Computed values

When interstitial H in CaSmAlGeO6 (space group Pc) is calculated with r2SCAN (remark: 4f moments left out), the binding energy of a single interstitial H atom is -3.32 eV, the excess volume of the cell with one added H atom over the pristine cell is 13.7 Å3 and the Δμ_tot of the cell upon incorporation of a single H atom is 1 μ_B.
We ran r2SCAN on the (101) surface of Pt7IrSi2 (space group Pmm2, no. 25) and found that its E_surf is 1.78 J/m2.